DFT results

One impact of a neutral 75 eV Ar atom on bare Si(100), with buckled dimers (p(2×2)) (incident along the normal, on a line that passes 1.79 Å from Si at the top and 0.84 Å from Si 1.4 Å below the top, slab at 0 K, depths below the host's highest atom, negative above it) was studied in r2SCAN molecular dynamics (remark: the slab is thin for this impact; one trajectory, not a mean), where its instantaneous depth of the bombarding particle 21.9 fs into the trajectory equals 0.56 Å, its instantaneous depth of the bombarding particle 22.8 fs into the trajectory equals 0.68 Å, its instantaneous depth of the bombarding particle 67.4 fs into the trajectory equals 2.77 Å, its instantaneous depth of the bombarding particle 218.9 fs into the trajectory equals 4.96 Å, its instantaneous depth of the bombarding particle 389.9 fs into the trajectory equals 1.43 Å and its instantaneous depth of the bombarding particle 503.9 fs into the trajectory equals -2.27 Å.
Within r2SCAN molecular dynamics, one impact of a neutral 25 eV Ar atom on initially bare TiN(100), after 11.2 exchanges per nm² of N for 2 O (incident along the surface normal, path 1.72 Å from O at 0.4 Å above the top and 1.61 Å from O at 0.2 Å above the top, substrate at 0 K, depths relative to the highest host atom, positive downward) (remark: one trajectory, not a mean) is found to have an instantaneous depth of the bombarding particle 1.2 fs into the trajectory of -3.56 Å, an instantaneous depth of the bombarding particle 7.1 fs into the trajectory of -2.91 Å, an instantaneous depth of the bombarding particle 13 fs into the trajectory of -2.27 Å, an instantaneous depth of the bombarding particle 19 fs into the trajectory of -1.63 Å, an instantaneous depth of the bombarding particle 26.6 fs into the trajectory of -0.93 Å and an instantaneous depth of the bombarding particle 29.4 fs into the trajectory of -0.75 Å.
Within r2SCAN molecular dynamics, one impact of a neutral 25 eV Ar atom on (101) surface of α-cristobalite (SiO2) with 4.9 F nm⁻² (incident along the surface normal, aim point 0.1 Å from the topmost Si, trajectory 0.72 Å from F (1.3 Å above the top) and 0.10 Å from Si (0.1 Å below the top), T = 0 K, depth measured down from the topmost host atom (negative above)) (remark: one trajectory, not a mean) is found to have an instantaneous depth of the bombarding particle 68.2 fs into the trajectory of -1.31 Å, an instantaneous depth of the bombarding particle 111.5 fs into the trajectory of -1.79 Å, an instantaneous depth of the bombarding particle 155.4 fs into the trajectory of -2.36 Å, an instantaneous depth of the bombarding particle 176.4 fs into the trajectory of -2.68 Å and an instantaneous depth of the bombarding particle 219.1 fs into the trajectory of -3.36 Å.
One impact of a neutral 15 eV Ar atom on clean Ge(100) surface with the p(2×2) buckled-dimer reconstruction (normally incident on a substrate at 0 K, aimed 0.1 Å off the outermost germanium atom, along a line 0.10 Å from top-layer germanium and 1.87 Å from germanium 1.6 Å beneath the top, depths from the outermost substrate atom, negative on the vacuum side) was studied in r2SCAN molecular dynamics (remark: the slab is thin for this impact; one trajectory, not a mean), where its instantaneous depth of the bombarding particle 1.3 fs into the trajectory equals -3.89 Å, its instantaneous depth of the bombarding particle 8.9 fs into the trajectory equals -3.24 Å, its instantaneous depth of the bombarding particle 16.7 fs into the trajectory equals -2.59 Å, its instantaneous depth of the bombarding particle 24.8 fs into the trajectory equals -1.95 Å, its instantaneous depth of the bombarding particle 33 fs into the trajectory equals -1.48 Å and its instantaneous depth of the bombarding particle 46.9 fs into the trajectory equals -1.47 Å.
One impact of a neutral 35 eV Ar atom on restructured variant of non-crystalline Si3N4 carrying both NH and F (incident along the surface normal, aim point 0.1 Å from the topmost Si, trajectory 0.69 Å from F (0.6 Å above the top) and 0.10 Å from Si (0.8 Å below the top), T = 0 K, depth measured down from the topmost host atom (negative above)) was studied in r2SCAN molecular dynamics (remark: one trajectory, not a mean; a learned potential made the glass), where its instantaneous depth of the bombarding particle 1 fs into the trajectory equals -3.77 Å, its instantaneous depth of the bombarding particle 6 fs into the trajectory equals -3.12 Å, its instantaneous depth of the bombarding particle 11 fs into the trajectory equals -2.47 Å, its instantaneous depth of the bombarding particle 16.5 fs into the trajectory equals -1.83 Å, its instantaneous depth of the bombarding particle 17.7 fs into the trajectory equals -1.71 Å and its instantaneous depth of the bombarding particle 23.9 fs into the trajectory equals -1.23 Å.
One impact of a neutral 50 eV Kr atom on HfO2(-111) (monoclinic, fluorinated, 18.3 F/nm²) (normal incidence, impact parameters 1.14 Å to F (1.0 Å above the surface) and 1.30 Å to Hf (0.5 Å below), slab at 0 K, depth measured from the topmost host atom, positive inward) was studied in r2SCAN molecular dynamics (remark: one trajectory, not a mean), where its instantaneous depth of the bombarding particle 39.3 fs into the trajectory equals -0.54 Å, its instantaneous depth of the bombarding particle 44.7 fs into the trajectory equals -0.28 Å, its instantaneous depth of the bombarding particle 97.2 fs into the trajectory equals 0.22 Å, its instantaneous depth of the bombarding particle 160.2 fs into the trajectory equals -0.90 Å, its instantaneous depth of the bombarding particle 232.2 fs into the trajectory equals -2.79 Å and its instantaneous depth of the bombarding particle 274.2 fs into the trajectory equals -3.96 Å.
Within r2SCAN molecular dynamics, one impact of a neutral 5 eV F atom on monolayer hexagonal BN (h-BN), freestanding (incidence angle 0°, b = 0.71 Å from the top B and b = 0.73 Å from the top N, T_slab = 0 K, depth below the uppermost host atom, negative above) (remark: one trajectory, not a mean) is found to have an instantaneous depth of the bombarding particle 115 fs into the trajectory of -1.39 Å, an instantaneous depth of the bombarding particle 156.8 fs into the trajectory of -1.38 Å and an instantaneous depth of the bombarding particle 198.7 fs into the trajectory of -1.49 Å.
Within r2SCAN molecular dynamics, one impact of a neutral 35 eV Ar atom on bare amorphous InGaZnO4 (incident along the normal, aimed at a point 0.1 Å from the middle of the widest gap between the top atoms, on a line that passes 1.13 Å from O 1.8 Å below the top and 1.83 Å from Zn 2.4 Å below the top, slab at 0 K, depths below the host's highest atom, negative above it) (remark: one trajectory, not a mean; a learned potential made the glass) is found to have an instantaneous depth of the bombarding particle 1 fs into the trajectory of -1.32 Å, an instantaneous depth of the bombarding particle 6 fs into the trajectory of -0.67 Å, an instantaneous depth of the bombarding particle 11 fs into the trajectory of -0.02 Å, an instantaneous depth of the bombarding particle 16.3 fs into the trajectory of 0.62 Å, an instantaneous depth of the bombarding particle 22.1 fs into the trajectory of 1.26 Å and an instantaneous depth of the bombarding particle 28.5 fs into the trajectory of 1.85 Å.
Within r2SCAN molecular dynamics, one impact of a neutral 15 eV Ar atom on adsorbate-free MgO(100) (incidence angle 0°, b = 1.09 Å from the top O and b = 1.11 Å from the top Mg, T_slab = 0 K, depth below the uppermost host atom, negative above) (remark: one trajectory, not a mean) is found to have an instantaneous depth of the bombarding particle 1.3 fs into the trajectory of -3.89 Å, an instantaneous depth of the bombarding particle 8.9 fs into the trajectory of -3.24 Å, an instantaneous depth of the bombarding particle 16.6 fs into the trajectory of -2.59 Å, an instantaneous depth of the bombarding particle 24.3 fs into the trajectory of -1.94 Å, an instantaneous depth of the bombarding particle 33.2 fs into the trajectory of -1.31 Å and an instantaneous depth of the bombarding particle 35.5 fs into the trajectory of -1.19 Å.